Within r2SCAN meta-GGA, the hexagonal Be5Zr (10-11) surface (P6/mmm) (a half layer of Be termination above ZrBe2) is found to have a workfunction of 4.2 eV.
Within r2SCAN meta-GGA, the orthorhombic SnScAgS4 (011) surface (Imma) (a half layer of Sn termination above Ag) is found to have a workfunction of 5.8 eV.
the orthorhombic Ni4Sc3Si4 (100) surface (Immm) (Ni4Sc3Si4 termination above Ni4Sc3Si4) was studied in r2SCAN meta-GGA, where its workfunction equals 4.3 eV.
Within r2SCAN meta-GGA, the (10-10) surface of Ir3Si2 (P-3m1) (ending in Ir over IrSi) is found to have a workfunction of 4.7 eV.
Within r2SCAN meta-GGA, the hexagonal AlPtMn (10-10) surface (P6_3/mmc) (2 Mn termination above PtAl) is found to have a workfunction of 3.8 eV.
the D019 Co3Mo (10-11) surface (P6_3/mmc) (2 Co termination above MoCo) was studied in r2SCAN meta-GGA, where its workfunction equals 4.6 eV.
the tetragonal Pd2SrSi2 (101) surface (I4/mmm) (Sr termination above Pd) was studied in r2SCAN meta-GGA, where its workfunction equals 1.9 eV.
The (0001) surface of Fe2P-type Mn2P (P-62m) (ending in Mn3P over Mn3P2) was studied in r2SCAN meta-GGA, where its workfunction equals 3.5 eV.
Within r2SCAN meta-GGA, the rhombohedral Ni3Yb (10-11) surface (R-3m) (Ni termination above Yb) is found to have a workfunction of 3.3 eV.
the orthorhombic Sn4Ag4Y3 (001) surface (Immm) (YSn2 termination above Y) was studied in r2SCAN meta-GGA, where its workfunction equals 4.5 eV.
Within r2SCAN meta-GGA, the (100) surface of Sc3Fe2Si3 (Cmcm) (ending in Sc3Fe2Si3 over Sc3Fe2Si3) is found to have a workfunction of 4.1 eV.
Within r2SCAN meta-GGA, the monoclinic Co3Ni2O8 (110) surface (C2/m) (O termination above O and Ni) is found to have a workfunction of 6.1 eV.
the cubic MgBa3O (110) surface (Pm-3m) (a half layer of Ba termination above BaMgO) was studied in r2SCAN+rVV10, where its workfunction equals 2.7 eV.
Within r2SCAN meta-GGA, the monoclinic Pt5Mn (110) surface (C2/m) (a half layer of Pt termination above Pt, Pt, Pt and Pt) is found to have a workfunction of 5.3 eV.
the tetragonal Ir2LaGe2 (101) surface (P4/nmm) (2 La termination above IrGe) was studied in r2SCAN meta-GGA, where its workfunction equals 2.2 eV.
Within r2SCAN meta-GGA, the hexagonal Mn6YGe6 (10-11) surface (P6/mmm) (2 Ge termination above 3 Mn) is found to have a workfunction of 4.5 eV.
Within r2SCAN meta-GGA, the D022 Ga3Nb (001) surface (NbGa termination above 2 Ga) is found to have a workfunction of 4.3 eV.
Within r2SCAN meta-GGA, the (011) surface of Ca3Al2Si2 (Immm) (ending in Ca over Si) is found to have a workfunction of 2.7 eV.
Within r2SCAN meta-GGA, the trigonal Al2YSi2 (10-10) surface (P-3m1) (a half layer of Y termination above AlSi) is found to have a workfunction of 3.1 eV.
Within r2SCAN meta-GGA, the orthorhombic Cr6YGe6 (100) surface (Amm2) (a half layer of YGe2 termination above 3 Cr) is found to have a workfunction of 4.1 eV.
Within r2SCAN meta-GGA, the cubic Ti7AlN8 (100) surface (Fm-3m) (Ti4N4 termination above AlTi3N4) is found to have a workfunction of 2.6 eV.
the B2 rhodium aluminide (111) surface (Pm-3m) (Al termination above Rh) was studied in r2SCAN meta-GGA, where its workfunction equals 4.6 eV.
The (0001) surface of Zr6CoAs2 (P-62m) (ending in Zr3Co over Zr3As2) was studied in r2SCAN meta-GGA, where its workfunction equals 3.6 eV.
Within r2SCAN meta-GGA, the (10-11) surface of AlTi4N3 (P63/mmc) (ending in N (out of TiN) over N, N, Ti, Ti (out of TiN) and Ti) is found to have a workfunction of 4.7 eV.